* HfO2/SiO2 (IL)/Si(110), O vacancy (charge 0; 1.0 Å into the amorphous SiO2 from the SiO2/HfO2 interface nearest the channel's upper face; nearest its centre are Si at 1.4 Å, Hf at 2.2 Å and O at 2.5 Å) in a stack: PBEsol on HSE06 geometries (remark: atoms' shifts narrowly missed their lab check; one small model of the interface) defect-induced O 1s core-level binding energy shift (initial-state approximation, single atom at 2.6 Å from the defect centre, higher-valued of 2 groups there) -0.21 eV, initial-state contribution to the defect-induced O 1s binding-energy shift of an atom 2.8 Å from the defect's center 0.08 eV, initial-state O 1s core-level shift (CLS) in binding energy due to the defect for a single atom at 2.9 Å from its centre (lower in value of 2 inequivalent sites there) 0.02 eV, defect-induced O 1s core-level binding energy shift (initial-state approximation, single atom at 2.9 Å from the defect centre, higher-valued of 2 groups there) 0.10 eV, initial-state contribution to the defect-induced O 1s binding-energy shift of an atom 3.2 Å from the defect's center -0.05 eV, initial-state contribution to the defect-induced O 1s binding-energy shift of an atom 3.8 Å from the defect's center 0.02 eV
* o-ZrO2 (Pca2₁, polar), εxx = εyy = 0% referred to the polar phase's (011) plane, this phase's own lowest-energy orientation: LDA (remark: not checked against measurements) shortest edge length of the pseudo-cubic unit cell 5.016 Å, middle pseudocubic lattice parameter 5.030 Å, long-axis lattice parameter of the pseudocubic cell 5.213 Å
* NbSi2 (P6222), free-standing 2.2 nm thick (0001) film, 10 atomic layers, 300 K, current along [10-10]: RPBE on rescaled r²SCAN geometries (remark: not checked against measurements) ballistic conductance per unit width G/W 9.55 G₀/nm, ballistic conductance normalised to cross-sectional area 0.334 ×10¹⁵ S/m², ratio of ballistic conductance per cross-sectional area to that of the bulk 0.977, conductivity relative to bulk at the same constant relaxation time 0.681
* gaseous BMe2(OH), name: hydroxydimethylborane: binary-encounter-Bethe (BEB) theory on G0W0 levels//ωB97X-D3(BJ) (remark: not checked against measurements) position of the maximum in the electron ionisation cross-section 78 eV